Calculations on gaseous ReO3H⁺ (doublet, rearranged, cation of: hydridotrioxorhenium) with ωB97X-D3(BJ) yield a shortest Re–O interatomic distance of 1.657 Å and a Re-H internuclear distance of 2.667 Å.